Q: What does DFT (r2SCAN) give for trigonal Ba3 Mg1 O8 Rh2 (space group P-3m1)?
A: The formation energy is -1.91 eV/atom.

Task: estimate the DFT (r2SCAN) result for orthorhombic Al2 B2 Ru3 (space group Cmmm).
Answer: density of states within about 0.2 eV of the Fermi level 0.357 states/eV per atom, shear modulus (Hill average) 116.7 GPa, Young's modulus (Hill average) 303.2 GPa, Poisson's ratio (Hill average) 0.299, longitudinal speed of sound in a polycrystal 7.100 km/s and transverse speed of sound in a polycrystal 3.800 km/s

Task: estimate the MACE-MPA-0 (machine-learned potential) result for SnPdTe3Se (space group P3m1) (+0.75% biaxial strain in the (0001) plane).
Answer: energy relative to the unstrained cell 0.632 meV/atom and mean in-plane stress, positive in tension 0.502 GPa

Task: estimate the hybrid DFT (HSE06) result for VO2 (space group Pa-3) (on the lattice of SnO2).
Answer: largest spin moment on one atom 1.178 μB

Q: What does DFT (r2SCAN) give for rhombohedral C1 Si5 Sn4 (space group R3m) ((11-20) biaxial strain, ε = -0.5%)?
A: The lattice constant c is 49.61 Å, the density is 4.466 g/cm³, the mean distance to the nearest neighbour is 2.399 Å, the shortest distance from Sn to its first shell of neighbours is 2.206 Å, the longest distance from Sn to its first shell of neighbours is 2.594 Å and the strain normal to the (11-20) plane is 0.288 %.

Q: What does DFT-PBEsol give for tetragonal Co1 Fe2 Pt1 (space group I4/mmm)?
A: The volume is 12.1 Å³/atom.

Q: What does HISS give for MgVO3 (space group R-3) (spins alternating (10-10) planes)?
A: The net magnetic moment is 0.00 μB/atom.

Task: estimate the PBEsol+DMFT result for monoclinic calcium metavanadate (CaV2O6) (space group C2/m) ((001) biaxial strain, ε = +1.2%).
Answer: calculated band gap 3.62 eV